DFT results

[MACE-MPA-0 (machine-learned potential)] ScMnRuSi2 (I-4m2): highest zone-centre vibration of the computed cell = 433.4 cm⁻¹, energy of mixing from ScMn2Si2 and ScRu2Si2 in the I4/mmm structure = -9.700 meV/atom
[r²SCAN] Si3GeO8 (No. 81): highest zone-centre vibration of the computed cell = 1157 cm⁻¹, energy of mixing from SiO2 and GeO2 in the I-42d structure = 9.712 meV/atom